According to LAK on r2SCAN geometries, an O atom (neighbours Ga at 2.04 Å (which has 5 O), In at 2.08 Å (5 O), Zn at 2.17 Å (5 O), In at 2.21 Å (5 O); 3.84 Å from the defect) at an O vacancy holding one H (charge +1; as H on metal; the missing O was bonded to 2 In and 1 Ga; nearest metals Ga at 1.9 Å, In at 2.3 Å, In at 2.6 Å, Zn at 2.8 Å and In at 3.1 Å) in amorphous InGaZnO<sub>4</sub> quenched at 270 K/ps (remark: such values missed their lab check; a learned potential made the glass) has a C_Q(¹⁷O) of -1.94 MHz and an EFG asymmetry parameter η of 0.81.